crystal & system & method & remark & Arrhenius activation energy of the reaction from the adsorbed state at 400 °C [eV] & log10(k/s⁻¹) from the adsorbed state at 400 °C & log k$_b$ (base 10, backward reaction, s⁻¹) at 400 °C & log10 of the reactive sticking probability at 400 °C \\
\hline
a-SiO$_2$ slab with 4.1 surface OH per nm² & reaction O-H* + MoO2Br2 → O-MoO2Br* + HBr at a full inhibitor layer of (dimethylamino)trimethylsilane (bound by SiMe3(NMe2) + H* → SiC3H9* + C2H7N; 2.8 per nm²), 1.45 nm² cell, gas at 10 Pa & transition-state theory on ωB97M-V//r2SCAN+rVV10 & not checked against measurements; one patch of a glass that a learned potential made; the slab has a lower form; with estimated vibrations & 1.16 & 3.3 & 5.5 & -11.0 \\